DFT results

With DFT-PBEsol, we obtain for Mn replacing Cu at the coincidence-site interface joining the Al-terminated (001) face of θ-CuAl2 to the (001) face of TiN (A = 0.72 nm² per solute, coincidence lattice of 1:4 surface meshes, azimuthal rotation 0°, TiN strained by 0.3% and 0.3%) (remark: not checked against measurements; an idealized interface, with no sites tried inside the TiN) an energy of the solute at its most stable segregation site minus that on a substitutional site in bulk CuAl2 of -0.53 eV.
Calculations on surface-bound AlH2Cl on aluminum-terminated Ni2Al3(10-11) with rev-vdW-DF2 (remark: this method missed its lab check on binding energies) yield a Gibbs free energy change on adsorption (harmonic) at 200 °C and 10 Pa of -1.04 eV, a Gibbs free energy change on adsorption (harmonic) at 300 °C and 10 Pa of -0.79 eV and a Gibbs free energy change on adsorption (harmonic) at 400 °C and 10 Pa of -0.53 eV.